First-principles data

crystal & system & method & remark & result \\
\hline
non-crystalline In-Ga oxide of metal composition In:Ga = 2:1 & O atom (bonded to 1 In and 2 Ga at 1.82 to 2.04 Å), defect-free, quenched sample 7 & r2SCAN & such values missed their lab check; a learned potential made the glass & electric quadrupole coupling constant C_Q of the O-17 nucleus 5.72 MHz; quadrupolar asymmetry parameter η$_Q$ 0.18 \\
non-crystalline Ga-Zn oxide of metal composition Ga:Zn = 1:1 & O atom (bonded to 2 Ga and 1 Zn; 3.38 Å from the defect) at an O vacancy holding one H (charge -1; as H on metal; the missing O was bonded to 1 Ga and 2 Zn; nearest metals Zn at 1.5 Å, Zn at 2.1 Å, Ga at 2.7 Å, Ga at 2.9 Å and Ga at 3.4 Å) & r2SCAN & such values missed their lab check; a learned potential made the glass; metals trap two of the electrons & electric quadrupole coupling constant C_Q of the O-17 nucleus 5.01 MHz; quadrupolar asymmetry parameter η$_Q$ 0.70 \\
non-crystalline In-Ga oxide of metal composition In:Ga = 1:1 & O atom (bonded to 3 Ga; 2.74 Å from the defect) at interstitial H (charge -1; as H on metal; nearest metals Ga at 1.5 Å, Ga at 2.6 Å, Ga at 2.9 Å, In at 2.9 Å and Ga at 3.0 Å) & r2SCAN & such values missed their lab check; a learned potential made the glass; usually not the lowest form at this charge; includes a lasting rearrangement of the glass & electric quadrupole coupling constant C_Q of the O-17 nucleus 4.43 MHz; quadrupolar asymmetry parameter η$_Q$ 0.28 \\
non-crystalline Ga-Zn oxide of metal composition Ga:Zn = 5:1 & O atom (neighbours Ga at 1.81 Å (which has 4 O), Ga at 1.90 Å (3 O), Zn at 1.96 Å (4 O); 3.1 Å from the defect) at an O vacancy (charge 0; the missing O was bonded to 3 Ga; nearest metals Ga at 1.5 Å, Ga at 1.5 Å, Ga at 2.4 Å, Ga at 2.9 Å and Ga at 3.3 Å) & HSE06 on r²SCAN geometries & such values missed their lab check; a learned potential made the glass & electric quadrupole coupling constant C_Q of the O-17 nucleus 5.59 MHz; quadrupolar asymmetry parameter η$_Q$ 0.38 \\
a-In–Ga–Zn–O with cation ratio In:Ga:Zn = 2:1:2 & O atom (bonded to 3 In and 1 Zn; 3.72 Å from the defect) at an O vacancy holding one H (charge +1; as H on metal; the missing O was bonded to 3 In and 1 Zn; nearest metals In at 1.8 Å, Zn at 2.0 Å, In at 2.2 Å, Ga at 3.5 Å and Zn at 3.7 Å) & HSE06 on r²SCAN geometries & such values missed their lab check; a learned potential made the glass; includes a lasting rearrangement of the glass; the sign means little, as η is near 1 & electric quadrupole coupling constant C_Q of the O-17 nucleus -1.70 MHz \\
amorphous In-Ga-Zn oxide (In:Ga:Zn = 1:2:1) & O atom (of a hydroxyl; neighbours In at 2.17 Å (which has 5 O), In at 2.26 Å (6 O), Zn at 2.26 Å (5 O); H at 0.971 Å; 0.97 Å from the defect) at interstitial H (charge +1; as a hydroxyl; nearest metals In at 2.6 Å, Zn at 2.7 Å, In at 2.8 Å, Zn at 2.9 Å and In at 3.0 Å) & LAK on r²SCAN geometries & such values missed their lab check; a learned potential made the glass & electric quadrupole coupling constant C_Q of the O-17 nucleus -7.07 MHz; quadrupolar asymmetry parameter η$_Q$ 0.71 \\
a-In–Ga–Zn–O with cation ratio In:Ga:Zn = 1:3:2 & O atom (bonded to 2 Ga and 1 Zn at 1.83 to 1.97 Å), defect-free, quenched sample 6 & HSE06 on r²SCAN geometries & such values missed their lab check; a learned potential made the glass & electric quadrupole coupling constant C_Q of the O-17 nucleus 4.87 MHz \\
a-In–Ga–Zn–O with cation ratio In:Ga:Zn = 10:1:1 & O atom (bonded to 4 In; 2.57 Å from the defect) at an O vacancy holding two H (charge +2; as one H on metal and a hydroxyl; the missing O was bonded to 2 Ga and 1 Zn; nearest metals Ga at 1.8 Å, Zn at 1.9 Å, Ga at 2.8 Å, Ga at 3.2 Å and In at 3.5 Å) & HSE06 on r²SCAN geometries & such values missed their lab check; a learned potential made the glass & electric quadrupole coupling constant C_Q of the O-17 nucleus 3.31 MHz \\
amorphous InGaZnO4 (cooled at 270 K/ps) & O atom (bonded to 2 In, 1 Ga and 1 Zn; to 2 In and 1 Ga without the defect; 2.91 Å from the defect) at interstitial H (charge +1; as a hydroxyl; nearest metals Zn at 2.6 Å, In at 2.6 Å, In at 2.7 Å, Zn at 2.9 Å and Ga at 3.2 Å) & LAK on r²SCAN geometries & such values missed their lab check; a learned potential made the glass; includes a lasting rearrangement of the glass & electric quadrupole coupling constant C_Q of the O-17 nucleus -2.85 MHz \\
amorphous In-Ga-Zn oxide (In:Ga:Zn = 2:1:3) & O atom (bonded to 2 In and 2 Zn; 2.65 Å from the defect) at an O vacancy (charge +2; the missing O was bonded to 2 Ga and 2 Zn; nearest metals Ga at 2.1 Å, Zn at 2.2 Å, Zn at 2.4 Å, Ga at 2.4 Å and Zn at 3.2 Å) & LAK on r²SCAN geometries & such values missed their lab check; a learned potential made the glass & electric quadrupole coupling constant C_Q of the O-17 nucleus 1.21 MHz \\
non-crystalline In-Zn oxide of metal composition In:Zn = 5:1 & O atom (bonded to 3 In and 1 Zn; 3.27 Å from the defect) at an O vacancy (charge +2; the missing O was bonded to 4 In; nearest metals In at 2.3 Å, In at 2.7 Å, In at 2.7 Å, In at 2.8 Å and In at 3.4 Å) & LAK on r²SCAN geometries & such values missed their lab check; a learned potential made the glass & electric quadrupole coupling constant C_Q of the O-17 nucleus -2.51 MHz \\
amorphous In-Ga oxide (In:Ga = 1:5) & O atom (bonded to 3 Ga; 2.57 Å from the defect) at an O vacancy holding one H (charge +1; as H on metal; the missing O was bonded to 3 Ga; nearest metals Ga at 1.8 Å, Ga at 2.0 Å, Ga at 2.1 Å, Ga at 3.1 Å and Ga at 3.6 Å) & HSE06 on r²SCAN geometries & such values missed their lab check; a learned potential made the glass & electric quadrupole coupling constant C_Q of the O-17 nucleus 4.98 MHz \\
non-crystalline In-Ga oxide of metal composition In:Ga = 1:2 & O atom (bonded to 1 In and 2 Ga; to 2 In and 2 Ga without the defect; 1.89 Å from the defect) at interstitial H (charge -1; as a hydroxyl; nearest metals Ga at 2.3 Å, Ga at 2.4 Å, Ga at 2.6 Å, Ga at 3.0 Å and In at 3.3 Å) & HSE06 on r²SCAN geometries & such values missed their lab check; a learned potential made the glass; metals trap two of the electrons, and in HSE06 such forms are almost never as stable as charge +1 & electric quadrupole coupling constant C_Q of the O-17 nucleus 5.51 MHz \\
a-In–Ga–Zn–O with cation ratio In:Ga:Zn = 1:4:1 & O atom (bonded to 3 Ga at 1.81 to 2.12 Å), defect-free, quenched sample 6 & HSE06 on r²SCAN geometries & such values missed their lab check; a learned potential made the glass & electric quadrupole coupling constant C_Q of the O-17 nucleus 5.19 MHz \\
a-In–Ga–Zn–O with cation ratio In:Ga:Zn = 3:1:1 & O atom (bonded to 3 In and 1 Ga; 3.00 Å from the defect) at an O vacancy holding one H (charge +1; as H on metal; the missing O was bonded to 3 In; nearest metals In at 2.0 Å, In at 2.1 Å, In at 2.3 Å, Zn at 2.8 Å and Ga at 3.3 Å) & HSE06 on r²SCAN geometries & such values missed their lab check; a learned potential made the glass; includes a lasting rearrangement of the glass & electric quadrupole coupling constant C_Q of the O-17 nucleus -3.92 MHz \\
non-crystalline Ga-Zn oxide of metal composition Ga:Zn = 1:2 & O atom (bonded to 2 Ga and 1 Zn; 3.64 Å from the defect) at an O vacancy (charge 0; the missing O was bonded to 4 Zn; nearest metals Zn at 1.4 Å, Zn at 1.4 Å, Zn at 1.7 Å, Zn at 3.1 Å and Zn at 3.4 Å) & HSE06 on r²SCAN geometries & such values missed their lab check; a learned potential made the glass; the sign means little, as η is near 1 & electric quadrupole coupling constant C_Q of the O-17 nucleus -4.63 MHz \\
non-crystalline Ga-Zn oxide of metal composition Ga:Zn = 2:1 & O atom (bonded to 3 Ga at 1.83 to 1.96 Å), defect-free, quenched sample 7 & HSE06 on r²SCAN geometries & such values missed their lab check; a learned potential made the glass & electric quadrupole coupling constant C_Q of the O-17 nucleus 4.07 MHz \\
a-In–Ga–Zn–O with cation ratio In:Ga:Zn = 3:1:2 & O atom (bonded to 2 In and 2 Zn; to 1 In and 2 Zn without the defect; 3.14 Å from the defect) at an O vacancy holding one H (charge -1; as H on metal; the missing O was bonded to 1 In, 1 Ga and 2 Zn; nearest metals Ga at 2.0 Å, Zn at 2.1 Å, Zn at 2.1 Å, In at 2.5 Å and Ga at 3.3 Å) & r2SCAN & such values missed their lab check; a learned potential made the glass; it may ionize in a larger cell; metals trap two of the electrons, and in HSE06 such forms are almost never as stable as charge +1 & electric quadrupole coupling constant C_Q of the O-17 nucleus 2.84 MHz; quadrupolar asymmetry parameter η$_Q$ 0.87 \\
non-crystalline In-Ga oxide of metal composition In:Ga = 3:1 & O atom (bonded to 3 In; to 3 In and 1 Ga without the defect; 2.39 Å from the defect) at interstitial H (charge +1; as a hydroxyl; nearest metals Ga at 2.5 Å, In at 2.5 Å, In at 2.6 Å, In at 2.6 Å and In at 3.1 Å) & HSE06 on r²SCAN geometries & such values missed their lab check; a learned potential made the glass & electric quadrupole coupling constant C_Q of the O-17 nucleus 4.04 MHz \\
non-crystalline Ga-Zn oxide of metal composition Ga:Zn = 1:5 & O atom (bonded to 1 Ga and 2 Zn; 2.92 Å from the defect) at interstitial H (charge -1; as H on metal; nearest metals Zn at 1.6 Å, Zn at 1.7 Å, Ga at 3.3 Å, Zn at 3.4 Å and Zn at 3.5 Å) & r2SCAN & such values missed their lab check; a learned potential made the glass; usually not the lowest form at this charge; includes a lasting rearrangement of the glass & electric quadrupole coupling constant C_Q of the O-17 nucleus 6.43 MHz; quadrupolar asymmetry parameter η$_Q$ 0.68 \\
a-In–Ga–Zn–O with cation ratio In:Ga:Zn = 4:1:1 & O atom (bonded to 3 In and 1 Ga; 3.26 Å from the defect) at an O vacancy (charge 0; the missing O was bonded to 2 In and 1 Ga; nearest metals In at 1.3 Å, In at 1.9 Å, Ga at 2.6 Å, Zn at 3.1 Å and In at 3.9 Å) & HSE06 on r²SCAN geometries & such values missed their lab check; a learned potential made the glass & electric quadrupole coupling constant C_Q of the O-17 nucleus -1.87 MHz \\
a-In–Ga–Zn–O with cation ratio In:Ga:Zn = 5:1:3 & O atom (bonded to 1 Ga and 2 Zn; to 1 In, 1 Ga and 1 Zn without the defect; 2.71 Å from the defect) at interstitial H (charge -1; as a hydroxyl; nearest metals Zn at 2.3 Å, Zn at 2.4 Å, In at 2.5 Å, Zn at 2.7 Å and Ga at 2.8 Å) & HSE06 on r²SCAN geometries & such values missed their lab check; a learned potential made the glass; the structure isn't a minimum in HSE06; it may ionize in a larger cell; metals trap two of the electrons, and in HSE06 such forms are almost never as stable as charge +1; includes a lasting rearrangement of the glass & electric quadrupole coupling constant C_Q of the O-17 nucleus 4.00 MHz \\
non-crystalline In-Zn oxide of metal composition In:Zn = 1:1 & O atom (bonded to 2 In and 1 Zn at 1.87 to 2.28 Å), defect-free, quenched sample 6 & HSE06 on r²SCAN geometries & such values missed their lab check; a learned potential made the glass & electric quadrupole coupling constant C_Q of the O-17 nucleus 4.52 MHz \\
non-crystalline In-Zn oxide of metal composition In:Zn = 1:5 & O atom (bonded to 4 Zn; 2.54 Å from the defect) at an O vacancy holding two H (charge 0; as two H on metals; the missing O was bonded to 4 Zn; nearest metals Zn at 1.7 Å, Zn at 2.0 Å, Zn at 2.1 Å, Zn at 2.6 Å and In at 3.1 Å) & LAK on r²SCAN geometries & such values missed their lab check; a learned potential made the glass; the sign means little, as η is near 1 & electric quadrupole coupling constant C_Q of the O-17 nucleus -0.96 MHz \\